Crystal & Symmetry & System & Functional & Remark & Result \\
\hline
SiHCl$_3$ on the 2×1 Si(100) surface, each dimer half OH- and half H-terminated, with the OH ends all on one side of the row & - & coverage 0.85 per nm², reacted: split into SiOH2Cl2 (with OH from the surface, unbound) and Cl (on Si), 1 Si-Cl bond opened & rev-vdW-DF2//r2SCAN+rVV10 & not checked against measurements; other products may be lower & reactive adsorption energy from the gas (negative if exothermic) -0.83 eV \\
a-Al$_2$O$_3$ functionalized with OH at 7.2 groups/nm² & - & surface O atom (bonded to H and 2 Al; donating an H bond to O; 2.6 Å below the adsorbate-free surface's top heavy atom) beside intact adsorbed HfBr4, coverage 0.90 per nm² & PBEsol ΔSCF on r2SCAN+rVV10 geometries & its lab check passed, but had no case like this; one small patch, and a learned potential made the glass; the surface is metastable, as it has a lower form; a bond of the surface opens & core-level O 1s binding energy (from the vacuum level of the adsorbate-free surface, calibrated to one measured line) 537.71 eV; core-level O 1s binding-energy shift (relative to the substrate's own line) 1.67 eV \\
Al & Fm-3m & Li on Al's site & r²SCAN & the same calculation in PBEsol missed its lab check & isotropic principal value of the elastic dipole (positive if it expands the crystal) 0.0 eV \\
reaction hfac* → CF2C(O)CHC(CF3)O* + F* on Al-terminated θ-CuAl2(001) & - & hfac: hexafluoroacetylacetonate & r2SCAN+rVV10//rev-vdW-DF2 & the same calculation in rev-vdW-DF2 missed its lab check; the surface itself rearranges & activation barrier from the adsorbed reactant 0.28 eV \\
gaseous Ga(SH)3 & - & name: tris(sulfanyl)gallium & ωB97M-V without VV10//ωB97X-D3(BJ) & - & dipole moment 0.03 D \\
a-InGaZnO$_4$ & - & O atom (bonded to 1 In, 1 Ga and 2 Zn; 3.21 Å from the defect) at an O vacancy holding one H (charge -1; as H on metal; the missing O was bonded to 1 In and 2 Ga; nearest metals Ga at 1.5 Å, Zn at 1.6 Å, Zn at 2.3 Å, Ga at 2.5 Å and Ga at 3.0 Å) & r²SCAN & not checked against measurements; a learned potential made the glass; metals trap two of the electrons, and in HSE06 such forms are almost never as stable as charge +1; without the cell's charged background, about 0.2 eV higher per unit of positive charge; with the core hole its sign may differ & initial-state O 1s binding-energy shift (relative to its element's mean in the defect-free film) 0.03 eV; initial-state O 1s binding-energy shift (relative to the same atom without the defect) -0.14 eV \\
hydrogen-covered (0001) face of 4H-SiC with bilayer-high surface steps & - & reaction H(g) + H* → H2(g) (abstraction by a radical) at a surface C atom at a step's edge, 2.62 nm² cell & r2SCAN+rVV10 & not checked against measurements & adsorption energy before reaction (negative if bound) -0.09 eV; reaction energy (from the separated reactants to the separated products) -0.25 eV; reaction energy (from the separated reactants to the adsorbed products, before desorption) -0.30 eV; desorption energy of the gaseous product 0.05 eV \\
gas-phase reaction Hf(NHtBu)4 → Hf(NH2)(NHtBu)3 + Me2C=CH2 & - & - & transition-state theory on ωB97M(2)//PBE0-D3(BJ) & not checked against measurements & log10 of the high-pressure rate constant in s⁻¹ (200 °C) -19.3; log10 of the high-pressure rate constant in s⁻¹ (300 °C) -13.6; log10 of the high-pressure rate constant in s⁻¹ (400 °C) -9.5 \\
an O vacancy near the interface of amorphous HfO2 on amorphous In3GaZn2O8 & - & 1.4 Å into the amorphous HfO2 from interface 2, total charge 0, reaction: the O vacancy + H2 → 2 H on its cations & HISS & one path at one site in one model; not checked against measurements & energy of the initial state relative to the neutral site alone and H2 in the gas 0.95 eV; energy of the transition state relative to the neutral site alone and H2 in the gas 1.18 eV; energy of the final state relative to the neutral site alone and H2 in the gas -0.28 eV \\
SiCl* + H* → HCl* + Si* on Mo$_5$Si$_3$ (110), Si-terminated surface & - & - & RPBE//rev-vdW-DF2 & not checked against measurements & reaction energy (each species adsorbed separately) 1.61 eV \\
the gas-phase dissociation TeOCl2⁻ → TeCl2 + O⁻ & - & - & ωB97M-V//ωB97X-D3(BJ) & not checked against measurements & dissociation energy at 0 K 4.83 eV \\
the reaction cyclo[C(CHCH)CHCHCHCH]* → cyclo[C(CHC)CHCHCHCH]* + H* on Ir(111) & - & - & RPBE//rev-vdW-DF2 & - & activation barrier from the adsorbed reactant 0.58 eV \\